With hybrid DFT (HSE06), we obtain for Ge on Zr's site next to Hf on Zr's site in monoclinic ZrO2 (space group P21/c) (charge -1, spin 1/2, about C1 symmetry, nucleus: O with 3 Zr at 2.08 to 2.19 Å, 2.57 Å from the atom with the most spin) (remark: this charge is never the stable one) a ¹⁷O Fermi contact term of -32.7 MHz, a ¹⁷O anisotropic HFCC A_aniso (A∥ = A_iso + 2A_aniso) of -4.89 MHz, a ¹⁷O C_Q of -1.09 MHz, a η_EFG of 0.14, a net spin within the atom's Voronoi cell of 0.042 electrons and an atomic s spin population ρ_s (PAW sphere) of 0.004 electrons.
With r²SCAN on r²SCAN+rVV10 geometries, we obtain for a Cl atom (bonded to W; one of 2 alike) of intact adsorbed WOCl4 on Ru(0001) slab with an ordered (2×2) overlayer of O adatoms in threefold hcp positions (¼ monolayer) (at a coverage of 0.99/nm²) (remark: at best metastable, as a reacted form is lower) a Bader charge on Cl in the ground state of -0.48 e, a Cl Bader charge (core-hole state, incl. hole charge) of 0.07 e and a Bader electrons gained by the adsorbate upon core-hole creation (overestimates the charge transfer) of 0.70.
Calculations on the reaction Al(CH3)3(g) → Al(CH3)2* + CH3* (dissociative adsorption) at two neighbouring top atoms (bare C and bare C) on 4H-SiC(000-1) that is otherwise covered with H (in-plane supercell area 0.98 nm²) with r²SCAN+rVV10 (remark: its electronic state is in doubt) yield a ZPE correction to the adsorption energy of the unreacted adsorbed state of 0.00 eV.
Calculations on the reaction Sc(MeCp)3* → Sc(cyclo[C(CH2)CHCHCHCH])(MeCp)2* + H* on Al/Sc-terminated Al3Sc(111) precovered with 2.0 (MeCp) per nm² (slab cell with a surface area of 2.03 nm²) with RPBE//rev-vdW-DF2 (remark: the surface itself rearranges; the reactant is unbound in this method, so this means little) yield an activation energy from the adsorbed reactant of 1.01 eV.
With binary-encounter-Bethe (BEB) theory on G0W0 levels//ωB97X-D3(BJ), we obtain for gaseous GaH2(hmds) (name: (bis(trimethylsilyl)amido)dihydridogallium) (remark: not checked against measurements) a Maxwellian-averaged ionization rate coefficient at an electron temperature of 2 eV of 7.3e-16 m³/s, a Maxwellian-averaged ionization rate coefficient at an electron temperature of 3 eV of 6.4e-15 m³/s, a Maxwellian-averaged ionization rate coefficient at an electron temperature of 5 eV of 4.3e-14 m³/s and a Maxwellian-averaged ionization rate coefficient at an electron temperature of 10 eV of 2.3e-13 m³/s.
Calculations on interstitial-type Na defect near the boundary of a SiO2 layer on Si3N4 (4.4 Å into the amorphous Si3N4 from interface 2, bonded to 4 N at charge +1, bonded to 4 N at charge -1, Fermi level at the VBM of amorphous Si3N4, against bcc Na) with HISS (remark: one site in one model; a hybrid's energy for a metal is a doubtful reference; not checked against measurements) yield an E_f (q = +1) of -3.28 eV, an E_f (q = 0) of 0.18 eV and an E_f (q = -1) of 2.33 eV.
With transition-state theory with Eckart tunneling on PW6B95-D3(BJ)//ωB97X-D3(BJ), we obtain for the gas-phase ligand exchange ZrF4 + SiH2I2 → ZrF3I + SiH2FI (remark: not checked against measurements) a common logarithm of the high-pressure limiting rate coefficient in cm³ molecule⁻¹ s⁻¹ at 100 °C of -19.2, a common logarithm of the high-pressure limiting rate coefficient in cm³ molecule⁻¹ s⁻¹ at 200 °C of -18.2, a common logarithm of the high-pressure limiting rate coefficient in cm³ molecule⁻¹ s⁻¹ at 300 °C of -17.5 and a common logarithm of the high-pressure limiting rate coefficient in cm³ molecule⁻¹ s⁻¹ at 400 °C of -17.1.
Calculations on the short-circuited TiN(111)/Pca2_1-Hf0.5Zr0.5O2(001)/TiN(111) heterostructure with each electrode terminated by its Ti plane (8 cation planes thick, ordered alloy, rock-salt TiN strained to fit the film, abrupt single-domain model, polarization counted from cubic fluorite, with Mo in place of the metal of the electrode's first plane at its top interface) with LDA on r²SCAN+rVV10 geometries (remark: not checked against measurements; such voltages were far off in lab checks, mostly with the wrong sign) yield a built-in potential difference at zero D field (electron SBH, top minus bottom) of 0.83 V.